At the DFT-r2SCAN level, CoPd (space group R-3m) shows a calculated band gap of 0.00 eV. When Pd0.5Co0.5 (alloy) is measured, the band gap is 0 eV (metallic, no gap). At the DFT-HSE06 level, K3Sc3PoSe5 (space group P21/m) shows a calculated band gap of 1.15 eV. According to B3LYP, BeCd7SnSi7As12P4 (space group P1) has a calculated band gap of 1.63 eV. At the DFT-HSE06 level, ScCrO3 (space group R-3) shows a calculated band gap of 4.79 eV. According to DFT-HSE06, Si35C37 (space group P-42m) has a calculated band gap of 2.20 eV. According to DFT-r2SCAN, Sc4Ru4Ga (space group I4mm) has a calculated band gap of 0.00 eV. At the DFT-HSE06 level, K2CaTaAs3 (space group Pnma) shows a calculated band gap of 1.25 eV. At the DFT-HSE06 level, TiSn7O16 (space group Immm) shows a calculated band gap of 3.39 eV. At the r2SCANh level, Ag8Cu8Al15ReS32 (space group P-4) shows a calculated band gap of 1.23 eV. At the DFT-r2SCAN level, Mg6Ge9N16 (space group P1) shows a calculated band gap of 2.09 eV. According to DFT-r2SCAN, InAsO3 (space group Pnma) has a calculated band gap of 2.60 eV. According to r2SCAN+rVV10, Lu3CuS5 (space group P2/m) has a calculated band gap of 1.11 eV. At the DFT-HSE06 level, BeZn2Si3As6 (space group I-42d) shows a calculated band gap of 1.71 eV. According to DFT-HSE06, Cs2PrTe2Br (space group P-3m1) (remark: 4f levels left out) has a calculated band gap of 2.19 eV. At the DFT-r2SCAN level, Ag2FeS3 (space group Cc) shows a calculated band gap of 0.00 eV. At the DFT-HSE06 level, Ca2HgO2(O2) (space group C2/m) shows a calculated band gap of 3.33 eV. According to DFT-r2SCAN, MnF2 (space group Fm-3m) has a calculated band gap of 3.46 eV. In experiments on MnF2 (rutile, P42/mnm), the band gap is 9.0 eV. At the DFT-HSE06 level, Rb2NaGdH6 (space group Fm-3m) shows a calculated band gap of 3.56 eV. According to HSEsol, Rb8WMo8Sb6TeO48 (space group P1) has a calculated band gap of 2.47 eV. At the r2SCAN+rVV10 level, ThNi3 (space group R-3m) shows a calculated band gap of 0.00 eV. According to DFT-r2SCAN, SrLaCuGaO5 (space group Cm) has a calculated band gap of 0.68 eV. According to DFT-HSE06, Tl3VO4 (space group Imm2) has a calculated band gap of 3.36 eV. According to DFT-HSE06, Nb2S (space group P4/nmm) has a calculated band gap of 0.00 eV. At the r2SCAN+U level, CuMgO2 (space group Cmme) shows a calculated band gap of 1.36 eV. At the HSE06+D3 level, LuBiO4 (space group C2/c) shows a calculated band gap of 2.35 eV. According to DFT-HSE06, Ba2Cr2Ti4O13 (space group C2/m) has a calculated band gap of 3.71 eV. According to DFT-HSE06, CsCuUTeSe2 (space group Cmcm) has a calculated band gap of 1.68 eV. At the DFT-HSE06 level, CsAgBr2 (space group Cmcm) shows a calculated band gap of 3.32 eV. At the DFT-HSE06 level, MgZnSiO4 (space group Imma) shows a calculated band gap of 5.19 eV. According to G0W0 with spin-orbit coupling, K7LiPb8O12 (space group P1) has a calculated band gap of 2.59 eV. At the G0W0 with spin-orbit coupling level, (C16H17ONSe)(C16H17O2N) (space group P1) shows a calculated band gap of 4.73 eV. According to DD-r2SCANH with spin-orbit coupling, Ca2CuGa2As3 (space group P-6m2) has a calculated band gap of 0.63 eV.